{"formula": "Cl_i in a-In-Ga-Zn-O (In:Ga:Zn = 1:1:4)", "case": "site-averaged", "xc": "DFT-HSE06", "remark": "a learned potential made the glass; not checked against measurements; a lower hop is often missed; one hop doesn't show how mobile it is", "minimum migration barrier for a single Cl hop in the -1 charge state [eV]": 1.54}
{"formula": "O_i in a-In-Ga-Zn-O (In:Ga:Zn = 1:3:2)", "case": "mean over 4 sites with 2 Ga + 1 Zn around the defect's anion", "xc": "DFT-HSE06", "remark": "a learned potential made the glass; not checked against measurements; it may sooner change its charge at some sites; a lower hop is often missed", "lowest single-hop barrier (charge -2, the spare oxide ion moves on) [eV]": 1.28}
{"formula": "Cl_i in a-In2O3", "case": "site-averaged", "xc": "DFT-r2SCAN", "remark": "a learned potential made the glass; not checked against measurements; a lower hop is often missed; one hop doesn't show how mobile it is", "minimum migration barrier for a single Cl hop in the -1 charge state [eV]": 1.72}
{"formula": "Cl_O defect in a-In-Ga-Zn-O with a cation ratio of In:Ga:Zn = 1:3:6", "case": "site-averaged", "xc": "DFT-r2SCAN", "remark": "a learned potential made the glass; not checked against measurements; a lower hop is often missed; one hop doesn't show how mobile it is; the sites that gave a value needn't be typical", "minimum migration barrier for a single Cl hop in the +1 charge state [eV]": 1.18}
{"formula": "interstitial H in amorphous In-Sc oxide (In:Sc = 5:1)", "case": "mean over sites", "xc": "HISS", "remark": "a learned potential made the glass; not checked against measurements", "lowest one-hop O–O proton transfer barrier, q = +1 [eV]": 0.72}